Q: What does RPBE give for GaAlInScN4 (space group Pm, #6) (remark: doubtful: it includes the strain energy of another functional's geometry)?
A: The ScInGa2N4–ScInAl2N4 mixing energy (Pm endmembers as reference) is -1.003 meV atom⁻¹.